Calculated properties

Within BEEF-vdW, PtCu5 [P4/mmm] is found to have a D(E) averaged from about 0.2 eV below to about 0.2 eV above E_F of 0.343 states/eV per atom.